Calculations on In:ZrO2 in the antipolar Pbca phase, 6.25 cation% In, with compensating V_O on 1.56% of O sites (epitaxially strained to the (111) plane of the polar phase at +2% biaxial strain, in its own lowest-energy orientation, single Zr30In2O63 SQS) with r2SCAN+rVV10 yield an average Bader charge per In atom of 2.00 e, an average Bader charge per Zr atom of 2.69 e and an average Bader charge per O atom of -1.34 e.